Calculations on gaseous MoCl(NCMe)2⁻ (singlet, anion of: bis(acetonitrile)chloromolybdenum) with r²SCAN-D4//ωB97X-D3(BJ) yield a singlet–triplet electronic energy gap (ET − ES) of 0.37 eV.
Calculations on gaseous NiMe2(tmeda) (name: dimethyl(tetramethylethylenediamine)nickel) with PBE0-D3(BJ)//ωB97X-D3(BJ) yield a singlet–triplet electronic energy gap (ET − ES) of 0.32 eV.